{"compound": "Sb₂TaNbS₈", "system": "atomically thin sheet", "method": "GGA-PBE", "remark": "doubtful: the cell and its end members may not have kept one structure", "E_mix (reference: SbNbS₄ and SbTaS₄ sheets of the same type) [meV per atom]": -0.775}